Crystal  Case  Theory  Remark  Mean adsorption energy per H atom (H taken from gaseous ½ H2, negative if exothermic) [eV]
layer of atomic H on the Al/Rh-terminated RhAl(110) surface  θ_H = 10.6 atoms/nm²  RPBE on rescaled rev-vdW-DF2 geometries  the same calculation in rev-vdW-DF2 missed its lab check on pure metals  -0.18
layer of atomic H on the stepped Mo(321) surface  θ_H = 10.8 atoms/nm²  rev-vdW-DF2  this method missed its lab check on pure metals  -0.73